Simulation summary

clean Ru(0001) surface, C atom (bonded to H and 2 C, and to 2 Ru of the surface; one of 2 alike) of intact adsorbed (2,4-dimethylpentadienyl)(ethylcyclopentadienyl)ruthenium, surface concentration Γ = 0.99 nm⁻² by PBEsol ΔSCF on r2SCAN+rVV10 geometries (remark: its lab check passed, but had no case like this; partly dissociated, with a bond stretched by over 18%) -> core-level C 1s binding energy (from the Fermi level, calibrated to one measured line) 284.84 eV